DFT results

According to r2SCAN+rVV10, a freestanding (110)-oriented tetragonal HfO2 (P42/nmc) thin film with a thickness of 6 cation layers (indexed with a = 3.6 Å, b = 3.6 Å, c = 5.2 Å, 2 × (O → NH) per 26 Å² on each surface) (remark: not checked against measurements; it may have no barrier to the lower form; only metastable) has a mean cation Bader charge in cation layer 1 (counted from the surface, mean of both faces) of 2.52 e, a mean cation Bader charge in cation layer 2 (counted from the surface, mean of both faces) of 2.67 e and a mean cation Bader charge in cation layer 3 (counted from the surface, mean of both faces) of 2.67 e.